Q: What does r2SCAN+rVV10 shifted to the HSE06 gap give for Cs2PdI2Cl4 (I4/mmm)?
A: The refractive index at 589 nm (E ⊥ c) is 2.18 and the index of refraction for c-polarized light (589 nm) is 3.03.

Q: What does r2SCAN+rVV10 give for triclinic OsLa6Cl10 (#2)?
A: The band gap pressure coefficient is 1.6 meV/GPa, the theoretical dE_g/d ln V is -0.04 eV, the theoretical V(∂Eg^dir/∂V) is 0.43 eV and the inverse volume compressibility is 25.8 GPa.

Q: What does r2SCAN+rVV10 give for triclinic C18H13Br3N2O (#2)?
A: The average QTAIM atomic volume of C is 9.6 Å³, the average QTAIM atomic volume of H is 6.4 Å³, the average QTAIM atomic volume of O is 18.2 Å³, the average QTAIM atomic volume of N is 13.2 Å³ and the average QTAIM atomic volume of Br is 35.4 Å³.

Q: What does r2SCAN meta-GGA give for monoclinic Cd2CaK2O4 (#12)?
A: The effective mass of electrons is 0.52 mₑ.